{"compound": "Si2N2O", "space_group": "Cmc21", "system": "+1.6% equibiaxial strain in (100)", "method": "r²SCAN", "distance from silicon to the furthest atom in its first coordination sphere [Å]": 1.740, "out-of-plane strain normal to (100) [%]": -0.708}